DFT results

Bi2NiOsO8 (P-1); r²SCAN+U; 5d orbital population per Os atom (occupied states): 4.8; occupied Os 5d band center relative to the Fermi level: -6.14 eV; 2p orbital population per O atom (occupied states): 4.9; occupied O 2p band center relative to the Fermi level: -3.42 eV